{"compound": "sulfuric anhydride", "space_group": "P21/c", "system": "+6.75% shear, axes [001] and [010]", "method": "r2SCAN+D4", "CBM effective mass [mₑ]": 0.79}
{"compound": "LaPtPb2Si", "space_group": "I4mm", "system": "uniaxial strain ∥ [110]: +2.4%", "method": "DFT (r2SCAN)", "density of states within about 0.2 eV of the Fermi energy [states/eV per atom]": 0.275, "strain energy [meV atom⁻¹]": 2.929, "tension-positive uniaxial stress [GPa]": 1.482}
{"compound": "Mg3Sn4GeO8", "space_group": "Pm", "system": "under 4.5 GPa pressure", "method": "rev-vdW-DF2", "unit-cell parameter a [Å]": 6.076, "cell parameter along the b axis [Å]": 3.357, "unit-cell parameter c [Å]": 11.68, "mass per unit volume [g/cm3]": 5.220, "mean nearest-neighbor separation [Å]": 2.023, "shortest Mg nearest-neighbour distance [Å]": 1.921}
{"compound": "ScIn2YN4", "space_group": "Pmm2", "method": "SOGGA", "calculated minimum direct energy gap [eV]": 1.580}
{"compound": "Ag3GeF7", "space_group": "R3m", "system": "uniaxial strain ∥ [11-20]: +3%", "method": "DFT (PBEsol)", "remark": "doubtful", "hole conductivity effective mass (directional harmonic mean) [mₑ]": 5.815}
{"compound": "Pb4Sn3S6Se", "space_group": "Cm", "system": "uniaxial strain ∥ [010]: +2%", "method": "DFT (PBEsol)", "volume [A^3/atom]": 25.3}
{"compound": "Hg6TeS3Se2", "system": "two-dimensional crystal, both in-plane lattice constants changed by +0.8%", "method": "DFT (r2SCAN)", "calculated band gap [eV]": 0.58}
{"compound": "Cu2Te3", "space_group": "R-3m", "method": "rMS-RPBEl", "calculated band gap [eV]": 0.00}
{"compound": "TmMn2Sn2", "space_group": "I4/mmm", "system": "cell parameters taken from TmMn2Ge2", "method": "LDA+U", "total magnetic moment per atom [μ_B/atom]": 0.92}
{"compound": "Fe4SnC2Se", "space_group": "P-6m2", "method": "SevenNet-0 (machine-learned potential)", "formation energy [eV/atom]": 0.07}
{"compound": "A15 Ti3Pt", "method": "PBEsol+SOC", "density of states within about 0.2 eV of the Fermi energy [states/eV per atom]": 1.281}
{"compound": "monoclinic cobalt monogermanide", "space_group": "C2/m", "method": "DFT (r2SCAN)", "formation energy [eV/atom]": -0.06}
{"compound": "HfSiC2", "space_group": "R3m", "method": "SevenNet-0 (machine-learned potential)", "C44 [GPa]": 23.39, "ν_H": 0.380, "v_L (polycrystal) [km/s]": 5.905, "aggregate shear-wave velocity V_S [km/s]": 2.598, "θ_D from the mean sound velocity [K]": 371.1}
{"compound": "CsNaOsO4", "space_group": "I-4", "method": "SOGGA11-X", "calculated band gap [eV]": 4.36}
{"compound": "HfTiVTa2C5", "space_group": "Pm", "system": "biaxial ε_∥ = +2.4%, (001) plane", "method": "hybrid DFT (HSE06)", "calculated band gap [eV]": 0.00}
{"compound": "MgFeCl6", "space_group": "R-3", "method": "DFT (r2SCAN)", "remark": "doubtful: the average over energy may be far from the value at the Fermi level itself, and can even change the other way", "density of states within about 0.2 eV of the Fermi energy [states/eV per atom]": 0.712, "spin polarization near E_F [%]": 78.81}